DFT results

PET-OMat-S (machine-learned potential) run on Al4Cu2CoPt (I4/mmm) finished: shear modulus (Hill average) = 39.29 GPa, Young's modulus (Hill average) = 108.0 GPa, highest zone-centre vibration of the computed cell = 348.1 cm⁻¹, energy of mixing from PtCu3Al4 and PtCo3Al4 in the Im-3m structure = -4.304 meV/atom, Poisson's ratio (Hill average) = 0.375